Compound & Symmetry & Case & Functional & Remark & Result \\
\hline
F6 Pd1 Sb1 & Fm$\bar{3}$m & antimony-site bismuth, 1/4 substitution & DFT (r2SCAN) & doubtful & energy of substitution -0.4 eV \\
indium gallium phosphide (InGa$_6$P$_7$) & P1 & phosphorus-site germanium (site 4 of 4), 1/21 substitution & DFT-PBEsol & - & energy of substitution 1.6 eV \\
ordered In$_{0.125}$Ga$_{0.25}$Al$_{0.625}$P & Pm & neutral missing phosphorus atom (site 6 of 8), 32-site supercell, all Δμ = 0 relative to the elemental phases & MACE-MPA-0 (machine-learned potential) & - & defect formation enthalpy ΔH$_f$ 3.6 eV \\
Na-Bi compound Na$_3$Bi & P$\bar{3}$c1 & (10$\bar{1}$1) surface, film thickness 10.3 Å & DFT (r2SCAN) & - & conduction band minimum below the vacuum level 3.0 eV \\
Ti-Pt compound Ti$_2$Pt & - & thin (100)-oriented layer, around 8 Å in thickness & HISS & - & workfunction 3.7 eV \\
Pd-Cu-Au compound Pd$_2$Cu$_9$Au$_3$ & I4/mmm & - & EAM (force field) & - & atomic volume 15 Å^3/atom \\
Pd-Au-In compound Pd$_6$AuIn$_5$ & Immm & (001) surface, film thickness 20.5 Å & DFT-PBEsol & - & near-Fermi-level density of states (DOS, window half-width ≈ 0.2 eV) 0.401 states/eV per atom \\
ordered CdS$_{0.4}$Se$_{0.6}$ & I$\bar{4}$m2 & (100) surface, film thickness 6.3 Å & hybrid DFT (HSE06) & - & surface energy σ 0.4 J/m² \\
ordered Sn$_{0.5}$Ge$_{0.5}$Se$_{0.75}$Te$_{0.25}$ & Pm & tellurium-site bismuth (3-fold site), 1/4 substitution & TASK & - & calculated widest gap in the density of states around E$_F$ 0.957 eV; calculated energy gap between occupied and unoccupied states 0.000 eV \\
Y-Rh-Ga compound Y$_6$Rh$_5$Ga & C2/m & neutral antisite gallium on the rhodium sublattice (site 3 of 3), 24-site supercell, all Δμ = 0 relative to the elemental phases & hybrid DFT (HSE06) & doubtful: it includes the strain energy of another functional's geometry & defect formation enthalpy ΔH$_f$ 0.8 eV \\
LaPdAg2In4 & R-3m & (10-10) surface, 4.0 Å film & DFT (r2SCAN) & - & near-Fermi-level density of states (DOS, window half-width ≈ 0.2 eV) 0.792 states/eV per atom \\
barium fluoride (Ba$_2$F$_5$) & Ibam & - & DFT (r2SCAN) & - & near-Fermi-level density of states (DOS, window half-width ≈ 0.4 eV) 0.997 states/eV per atom \\
Al1 Ga1 Se3 Te1 Zn1 & P1 & tellurium-site antimony, 1/5 substitution & DFT (LDA) & doubtful & calculated widest gap in the density of states around E$_F$ 0.724 eV \\
RaSnF6 & R-3 & (11-20) surface, 7.6 Å film & DFT-PBEsol & - & calculated band gap 5.3 eV \\
Hf-Nb-Al compound HfNb$_2$Al$_4$ & I4/mmm & - & DFT (r2SCAN) & - & near-Fermi-level density of states (DOS, window half-width ≈ 0.4 eV) 0.384 states/eV per atom \\
Sr3V2O8 & R-3m & Te substituting for V, 1 in 4 & DFT (r2SCAN) & doubtful & total spin magnetic moment of the cell 0.442 μB; maximum local spin moment 0.097 μB \\